First-principles data

According to r²SCAN, Ta2Sb2SO (space group P-1, No. 2) has a calculated E_gap of 0.00 eV.
At the r²SCAN level, Y6As5S (space group C2/m, No. 12) shows a distance from yttrium to the closest atom in its first coordination shell of 2.880 Å and a d_max from Y to its first coordination shell of 2.898 Å.
According to vdW-DF, IrTeBr (space group P3m1, No. 156) has a directionally averaged hole effective mass (harmonic mean) of 1.133 m₀, a Hill-averaged shear modulus G_H of 14.33 GPa, an E_Hill of 36.63 GPa, an elastic constant C11 of 84.38 GPa and an elastic constant C12 of 25.92 GPa.
According to r²SCAN, 2H-YCuO2 (-1.5% equibiaxial strain in (0001)) has a median of the energy distribution of optical transitions of 6.883 eV, a strain energy of 4.725 meV per atom and a mean in-plane stress (negative in compression) of -3.096 GPa.